Simulation summary

We ran PBE0 on AlBN₂ (space group P6̄m2, #187) and found that its calculated E_gap is 4.4 eV.
We ran PET-OMAD-S (machine-learned potential) on MgAg4Cd2Sn (space group R-3m) and found that its cell volume per atom is 19 Å3/atom.